Calculated properties

hexagonal tungsten niobium carbide (W$_{2}$Nb$_{3}$C$_{5}$) in P$\bar{6}$m2, hexagonal, in the W$_{2}$Mo$_{3}$C$_{5}$ lattice by PBEsol → ρ(300 K) 25 μΩ·cm
SrAu4Ag in F-43m by r2SCAN → ρ(300 K) 24 μΩ·cm